First-principles data

formula & symmetry & functional & result & expt. \\
\hline
GeO$_2$ & I$\bar{4}$ & GW (G₀W₀@r2SCAN) & computed minimum vertical band gap 6.794 eV & GeO2 (rutile, P42/mnm): optical gap = 5.35 eV (direct-allowed transition) \\
Al4PAs2Sb & R3m & PBEsol & C13 36.76 GPa; C33 136.5 GPa; C44 32.34 GPa; Poisson's ratio (Voigt–Reuss–Hill average) 0.271; H$_V$ (empirical estimate) 5.632 GPa; longitudinal sound velocity v$_l$ (polycrystalline) 5.743 km s⁻¹ & - \\